| compound | space group | system | theory | remark | result |
|---|---|---|---|---|---|
| elemental silicon-I | - | N–Se defect pair (N_Si–Se_Si), charge 0, spin 1/2, about C3v symmetry, nucleus: N with 3 Si at 1.83 Å, part of the defect, 4.56 Å from the atom with the most spin | HSE06 | the cell is far too small for this state; sensitive to the k-mesh | principal ¹⁴N hyperfine value (smallest in size) 22.6 MHz; principal ¹⁴N hyperfine value (middle in size) 22.6 MHz; principal ¹⁴N hyperfine value (largest in size) 23.9 MHz; core-polarization part of the isotropic ¹⁴N hyperfine coupling 0.28 MHz |
| rhodium aluminide | Pm3̄m, No. 221 | Cr diffusing by the vacancy mechanism, substitutional on the Rh site, paired with a Rh vacancy, chemical potentials limited by the elemental phases or spontaneous vacancy formation, competing compounds neglected | PBEsol on r2SCAN geometries | the same calculation in r2SCAN missed its lab check; an upper bound; diffusion in real samples may be far faster | activation energy of diffusion with equilibrium vacancies (Rh-rich) 5.42 eV; activation energy of diffusion with equilibrium vacancies (Al-rich) 3.48 eV |
| CH₃C(CH)O* → CH₃CCH* + O* on Ir(100) | - | - | harmonic transition-state theory on optB88-vdW//rev-vdW-DF2 | the same calculation in rev-vdW-DF2 missed its lab check on barriers | log10 of the forward rate constant in s⁻¹ (200 °C) 3.6; log10 of the forward rate constant in s⁻¹ (300 °C) 5.2; log10 of the forward rate constant in s⁻¹ (400 °C) 6.4; log10 of the backward rate constant in s⁻¹ (300 °C, per site at unit coverages) 1.6 |
| aqueous conversion of [MoO2(C4H4O5)(OH)(H2O)]⁻ (distorted octahedral, singlet, ligand bound by 1 alcohol O and 1 carboxyl O, protonated at carboxyl O) to [MoO2(C4H4O5)(OH)]⁻ (octahedral, singlet, ligand bound by 1 alcohol O and 2 carboxyl O, protonated at carboxyl O) | - | balanced by liquid water; ligand, in any protonation state: L-malate | LC-ωPBE-D3(BJ)/SMD//B3LYP-D4 with no outer waters | not checked against measurements | standard Gibbs energy change at 25 °C -12.0 kJ/mol |
| AbC AcB-stacked antiparallel heterobilayer of CdI₂-type ZnCl₂ (top) and HfS₂ (bottom) | - | stacking order: bottom → top, anions: uppercase, in-plane lattices: strained to match | LDA | not checked against measurements | interlayer spacing between the facing atomic planes 2.907 Å; electrostatic potential step (vacuum above minus below) 130.2 mV; interlayer shear mode of rigid layers 17.8 cm-1; interlayer breathing mode of rigid layers 35.9 cm-1 |
| amorphous Ga-Zn oxide (Ga:Zn = 2:1) | - | O atom (bonded to 2 Ga and 1 Zn at 1.85 to 1.91 Å), defect-free, quenched sample 6 | r2SCAN | such values missed their lab check; a learned potential made the glass | quadrupole coupling C_Q of ¹⁷O 5.44 MHz; field-gradient asymmetry η 0.07 |
| Ga_Al near the a-Al₂O₃/a-InGa₃Zn₂O₈ interface | - | 0.8 Å into the amorphous Al2O3 from interface 1, at a site bonded to 6 O, Fermi level at the VBM of amorphous InGa3Zn2O8, against α-Ga and fcc Al | HSE06 | one site in one model; a hybrid's energy for a metal is a doubtful reference; not checked against measurements | formation energy (charge 0) 2.98 eV |
| gas-phase RuHF₄···AlH₃ adduct formed prior to ligand exchange to RuH₂F₃ and AlH₂F | - | spin multiplicity 4 | ωB97X-V | - | F-Al distance (additional bond between the two reactants) 1.86 Å; F-Al Mayer bond order (additional bond between the two reactants) 0.55; total Hirshfeld charge on the first reactant's atoms -0.14 e; net spin population on the first reactant's atoms 2.03 |